| compound | symmetry | case | functional | work function [eV] |
|---|---|---|---|---|
| tetragonal intermetallic Ta2Ru | P4/mmm | (101) slab, t_film = 12.1 Å | AM05 | 3.7 |
| orthorhombic cerium monosilicide | Pnma | (010) slab, t_film = 3.8 Å | GGA-PBEsol | 2.8 |
| Ca3Pt2Au | Cmmm | (010) surface, 14.7 Å film | GGA-PBEsol | 2.7 |
| cubic intermetallic Rh2CuAl | Fm-3m | (110) slab, t_film = 6.3 Å | HSE | 4.9 |